DFT results

1. bare Si(100) p(2×2) surface with tilted dimers, surface Si atom (bonded to 3 Si, and to In of the adsorbate; 0.4 Å below the adsorbate-free surface's top heavy atom; one of 2 alike) beside reacted InCl3 (split into In (on Si) and 3 × Cl (on Si)), at a coverage of 0.85/nm²: r2SCAN ΔSCF on r2SCAN+rVV10 geometries (remark: its lab check passed, but had no case like this; other products may be lower) EB(Si 2p3/2) (adsorbate-free surface E_vac = 0, calibrated to one experimental line) 104.31 eV, Si 2p3/2 core-level shift with respect to the substrate line 0.06 eV, Si 2p3/2 BE shift from the substrate line (initial-state part only) 0.32 eV, core-hole screening contribution to the Si 2p3/2 BE shift relative to the substrate signal -0.26 eV
2. clean Si-Co-Si trilayer-terminated CoSi2(111), surface Si atom (bonded to 3 Co and 3 Si, and to C of the adsorbate; level with the adsorbate-free surface's top heavy atom) beside intact adsorbed CH3, at a coverage of 0.91/nm²: r2SCAN ΔSCF on r2SCAN+rVV10 geometries (remark: its lab check passed, but had no case like this) binding energy of the Si 2p3/2 photoemission line (zero at the Fermi level, calibrated using one measured line) 98.95 eV, Si 2p3/2 core-level shift with respect to the substrate line -0.44 eV, Si 2p3/2 BE shift from the substrate line (initial-state part only) -0.45 eV, core-hole screening contribution to the Si 2p3/2 BE shift relative to the substrate signal 0.01 eV